First-principles data

bare Ru(0001), C atom (bonded to 2 H and 2 C; one of 2 alike) of intact adsorbed trimethyl(pyrrolidino)silane, coverage 0.99 per nm² / PBEsol ΔSCF on r²SCAN+rVV10 geometries (remark: its lab check passed, but had no case like this; the hole is probably overscreened in this small cell) / core-level C 1s binding energy (from the Fermi level, calibrated to one measured line): 285.27 eV
gaseous tetraisopropoxotitanium (Ti(OiPr)4), C atom (bonded to H, O and 2 C; one of 4 alike), molecule in vacuo / PBEsol ΔSCF on r²SCAN+rVV10 geometries / core-level C 1s binding energy (from the vacuum level, calibrated to one measured line): 291.76 eV / core-level C 1s binding-energy shift (relative to C bonded to 4 H in gaseous CH4): 0.92 eV
amorphous SiO2 with 4.1 OH per nm², C atom (in C7H6O; bonded to H and 2 C; one of 5 alike) of reacted benzaldehyde (inserted into a surface Si-O bond), coverage 0.69 per nm² / PBEsol ΔSCF on r²SCAN+rVV10 geometries (remark: its lab check passed, but had no case like this; one small patch, and a learned potential made the glass; the surface is metastable, as it has a lower form; other products may be lower) / core-level C 1s binding energy (from the vacuum level of the adsorbate-free surface, calibrated to one measured line): 290.19 eV
hydroxylated monoclinic HfO2(-111), with 2.3 terminal OH and 2.3 bridging OH per nm², C atom (in C6H15HfN2; bonded to 2 H, N and C) of the adsorbed product of the step O-Hf(NEtMe)3* → O-Hf(NEtMe)(NMeCHMe)* + HNEtMe (earlier: Hf(NEtMe)4 binds at O-H and loses NEtMe as HNEtMe), coverage 0.76 per nm² / HSE06 ΔSCF on r²SCAN+rVV10 geometries (remark: its lab check passed, but had no case like this; the product may have lower forms) / core-level C 1s binding energy (from the vacuum level of the adsorbate-free surface, calibrated to one measured line): 290.80 eV
RuAl(110) (clean surface), C atom (bonded to 3 H and O; C-O 1.40 Å) of intact adsorbed Ti(OMe)4, adsorbate coverage of 1.00 per nm² / r²SCAN ΔSCF on r²SCAN+rVV10 geometries (remark: its lab check passed, but had no case like this) / core-level C 1s binding energy (from the Fermi level, calibrated to one measured line): 285.86 eV
Ir(111) (clean surface), C atom (in CH3N; bonded to 3 H and N) of the adsorbed product of the step NMe2* → NMe* + CH3* (earlier: NMe2 is adsorbed alone), adsorbate coverage of 0.98 per nm² / PBEsol ΔSCF on r²SCAN+rVV10 geometries (remark: its lab check passed, but had no case like this; the product may have lower forms) / core-level C 1s binding energy (from the Fermi level, calibrated to one measured line): 284.98 eV
bare, unpassivated (0001) surface of the α polymorph of Al2O3, C atom (bonded to 3 H and C) of intact adsorbed Pt(MeCp)Me3, adsorbate coverage of 0.73 per nm² / HSE06 ΔSCF on r²SCAN+rVV10 geometries (remark: its lab check passed, but had no case like this) / core-level C 1s binding energy (from the vacuum level of the adsorbate-free surface, calibrated to one measured line): 290.15 eV
Mo(110) surface with a 1/2 ML (2×1) oxygen overlayer in threefold sites, C atom (bonded to 3 H and C; one of 2 alike) of intact adsorbed iPrOH, adsorbate coverage of 0.89 per nm² / r²SCAN ΔSCF on r²SCAN+rVV10 geometries (remark: the hole is probably overscreened in this small cell) / core-level C 1s binding energy (from the Fermi level, calibrated to one measured line): 285.38 eV
clean Si(100)-p(2×2) with buckled dimers, C atom (in C2H6Al; bonded to 3 H and Al; one of 2 alike) of reacted AlMe3 (split into C2H6Al (on Si) and CH3 (on Si)), adsorbate coverage of 0.85 per nm² / PBEsol ΔSCF on r²SCAN+rVV10 geometries (remark: its lab check passed, but had no case like this; other products may be lower) / core-level C 1s binding energy (from the vacuum level of the adsorbate-free surface, calibrated to one measured line): 288.15 eV
pristine monoclinic ZrO2(-111), C atom (bonded to H and 2 C) of intact adsorbed hexafluoroacetylacetone (enol), adsorbate coverage of 0.75 per nm² / r²SCAN ΔSCF on r²SCAN+rVV10 geometries (remark: its lab check passed, but had no case like this; at best metastable, as a reacted form is lower) / core-level C 1s binding energy (from the vacuum level of the adsorbate-free surface, calibrated to one measured line): 289.46 eV
clean NiSi(010) (Pnma setting, b the shortest axis), C atom (in CH3; bonded to 3 H, and to Si of the surface) of reacted AlHMe2 (split into CH4Al (on Ni and Si) and CH3 (on Si)), adsorbate coverage of 0.89 per nm² / r²SCAN ΔSCF on r²SCAN+rVV10 geometries (remark: its lab check passed, but had no case like this; the thin slab distorts; the surface is metastable, as it has a lower form; other products may be lower) / core-level C 1s binding energy (from the Fermi level, calibrated to one measured line): 283.49 eV
gaseous (2,4-dimethylpentadienyl)(ethylcyclopentadienyl)ruthenium (Ru(EtCp)(dmpd)), C atom (bonded to H, 2 C and Ru; C-C 1.43 Å, C-Ru 2.18 Å), molecule in vacuo / PBEsol ΔSCF on r²SCAN+rVV10 geometries (remark: its lab check passed, but lacked some of these elements) / core-level C 1s binding energy (from the vacuum level, calibrated to one measured line): 290.09 eV / core-level C 1s binding-energy shift (relative to C bonded to 4 H in gaseous CH4): -0.75 eV